Calculated properties

Calculations on ScBN$_{2}$ (space group #160) with PBEsol (remark: doubtful: the cell is unstable against strain in DFT) yield an elastic stiffness constant C$_{11}$ of 122.5 GPa, an elastic stiffness constant C$_{12}$ of 217.7 GPa, an elastic stiffness constant C$_{13}$ of 124.9 GPa, an elastic stiffness constant C$_{33}$ of 522.5 GPa and an elastic stiffness constant C$_{44}$ of -192.5 GPa.
Calculations on Hg3BN3 (space group P4/mmm) with PET-OMat-S (machine-learned potential) yield an elastic stiffness constant C$_{11}$ of 150.7 GPa, an elastic stiffness constant C$_{12}$ of 71.10 GPa, an elastic stiffness constant C$_{13}$ of 55.47 GPa, an elastic stiffness constant C$_{33}$ of 134.7 GPa and an elastic stiffness constant C$_{44}$ of 19.51 GPa.
With PET-MAD-S 1.6 (machine-learned potential), we obtain for HgPbSeTe (space group #160) an elastic stiffness constant C$_{11}$ of 39.44 GPa, an elastic stiffness constant C$_{12}$ of 31.62 GPa, an elastic stiffness constant C$_{13}$ of 28.13 GPa, an elastic stiffness constant C$_{33}$ of 38.73 GPa and an elastic stiffness constant C$_{44}$ of -3.59 GPa.
Calculations on BaCdF$_{2}$Cl$_{2}$ (space group #166) with PET-MAD-S 1.6+D3(BJ) (machine-learned potential) yield an elastic stiffness constant C$_{11}$ of -10.42 GPa, an elastic stiffness constant C$_{12}$ of 73.82 GPa, an elastic stiffness constant C$_{13}$ of 32.19 GPa, an elastic stiffness constant C$_{33}$ of 53.36 GPa and an elastic stiffness constant C$_{44}$ of -16.59 GPa.
With LDA, we obtain for SnMgO$_{2}$ (space group #99) an elastic stiffness constant C$_{11}$ of 103.8 GPa, an elastic stiffness constant C$_{12}$ of 84.50 GPa, an elastic stiffness constant C$_{13}$ of 11.81 GPa, an elastic stiffness constant C$_{33}$ of 19.50 GPa and an elastic stiffness constant C$_{44}$ of -5.87 GPa.
Calculations on Sc$_{2}$AlSb$_{3}$ (space group #187) with SevenNet-l3i5 (machine-learned potential) yield an elastic stiffness constant C$_{11}$ of 79.40 GPa, an elastic stiffness constant C$_{12}$ of 43.11 GPa, an elastic stiffness constant C$_{13}$ of 53.38 GPa, an elastic stiffness constant C$_{33}$ of 80.24 GPa and an elastic stiffness constant C$_{44}$ of -14.39 GPa.
With GFN1-xTB (tight binding), we obtain for Bi$_{8}$Se$_{3}$S (space group #156) (remark: doubtful: it relaxed to a cell whose proportions differ from the given one's by over 8%) an elastic stiffness constant C$_{11}$ of 89.19 GPa, an elastic stiffness constant C$_{12}$ of 98.13 GPa, an elastic stiffness constant C$_{13}$ of 82.43 GPa, an elastic stiffness constant C$_{33}$ of 100.1 GPa and an elastic stiffness constant C$_{44}$ of -80.99 GPa.
Calculations on AgVS3 (space group R3c) with MACE-MPA-0 (machine-learned potential) yield an elastic stiffness constant C$_{11}$ of 105.5 GPa, an elastic stiffness constant C$_{12}$ of 59.94 GPa, an elastic stiffness constant C$_{13}$ of 40.77 GPa, an elastic stiffness constant C$_{33}$ of 63.64 GPa and an elastic stiffness constant C$_{44}$ of -0.77 GPa.
Calculations on In$_{2}$Ga$_{3}$NAs$_{4}$ (space group #160) with PET-OMAD-S (machine-learned potential) yield an elastic stiffness constant C$_{11}$ of 39.05 GPa, an elastic stiffness constant C$_{12}$ of 101.7 GPa, an elastic stiffness constant C$_{13}$ of 38.22 GPa, an elastic stiffness constant C$_{33}$ of 140.2 GPa and an elastic stiffness constant C$_{44}$ of 22.90 GPa.
With PET-OMAD-S (machine-learned potential), we obtain for In4AlN2As3 (space group R3m) an elastic stiffness constant C$_{11}$ of 49.27 GPa, an elastic stiffness constant C$_{12}$ of 98.71 GPa, an elastic stiffness constant C$_{13}$ of 52.91 GPa, an elastic stiffness constant C$_{33}$ of 153.8 GPa and an elastic stiffness constant C$_{44}$ of 19.99 GPa.
With PBEsol, we obtain for Nb3Sn (space group Pm-3m) (remark: doubtful: the cell is unstable against strain in DFT) an elastic stiffness constant C$_{11}$ of 133.0 GPa, an elastic stiffness constant C$_{12}$ of 193.0 GPa and an elastic stiffness constant C$_{44}$ of 93.11 GPa.
With PBE, we obtain for lithium metaarsenite (LiAsO$_{2}$) (space group #166) (at the lattice parameters of LiSbO$_{2}$) an elastic stiffness constant C$_{11}$ of 127.4 GPa, an elastic stiffness constant C$_{12}$ of 23.99 GPa, an elastic stiffness constant C$_{13}$ of 3.94 GPa, an elastic stiffness constant C$_{33}$ of 82.19 GPa and an elastic stiffness constant C$_{44}$ of 8.19 GPa.